Calculated properties

| Crystal | Case | Functional | Remark | Distance of the struck atom from its site (at 2.6 fs) [Å] | Distance of the struck atom from its site (at 3.91 fs) [Å] | Distance of the struck atom from its site (at 5.93 fs) [Å] | Distance of the struck atom from its site (at 8.1 fs) [Å] | Distance of the struck atom from its site (at 12.36 fs) [Å] | Distance of the struck atom from its site (at 18.45 fs) [Å] |
|---|---|---|---|---|---|---|---|---|---|
| InGaZnO4 | oxygen recoil atom, layered, Ga/Zn-ordered structure, axes b < a < c, bonded to 2 Ga and 2 Zn, 182-atom cell at 0 K, kicked along [1 -0.3 -0.75], 42° from pointing at a bonded neighbour, on a line that passes 0.3 Å from the O atom 2.6 Å ahead, one trajectory after a recoil of 24.8 eV | r2SCAN molecular dynamics | may be off, as a trajectory didn't conserve energy well | 0.45 | 0.66 | 0.97 | 1.26 | 1.75 | 2.21 |